- La₃FeO₆ (space group Cmc2₁): r2SCAN+U and HSE06 max. thickness-shear k² 0.5 %, highest transverse thin-film piezoelectric coefficient e31,f 0.33 C/m2, maximum harvesting FOM (e31,f)²/(ε_0ε_r) 0.7 GPa